Simulation summary

compound	system	theory	remark	minimum log10 ratio of the uptake rate on Ru(0001) to that on SiOCH at 250 °C	minimum log10 ratio of the uptake rate on Ru(0001) to that on SiOCH at 350 °C	upper limit of log10 of the uptake rate on Ru(0001) over that on SiOCH at 250 °C	upper limit of log10 of the uptake rate on Ru(0001) over that on SiOCH at 350 °C
pristine Ru(0001) against a methylated amorphous SiO2 model of SiOCH bearing 2.8 Si-CH3 and 1.4 OH groups per nm²	initial uptake of tricarbonyl(trimethylenemethane)ruthenium after the inhibitor benzaldehyde (100 Pa; a layer with a one-molecule gap in each cell wherever it stays), precursor partial pressure 10 Pa	transition-state theory on rev-vdW-DF2//r²SCAN+rVV10 (no better than guessing on published processes)	this method missed its lab check on sticking probabilities; first steps on ideal surfaces, not a film's selectivity; one patch of a glass that a learned potential made; the limits are for a further step that takes 1 s or no time; the slab may have a lower form; this approach missed its lab check on selectivity; uptake on Ru(0001) may be too high; uptake on SiOCH is rough	5.4	4.4	7.8	8.6